Compound & System & Method & Remark & Transition level above valence band of ZnO (+3/-1) [eV] \\
\hline
O-vacancy–N complex near the interface of non-crystalline Al$_{2}$O$_{3}$ on ZnO(11-20) & depth in ZnO = 0.5 Å, relative to interface 1 & hybrid DFT (HSE06) & one site in one model; includes a wider rearrangement of the stack; this method missed its lab check & 1.21 \\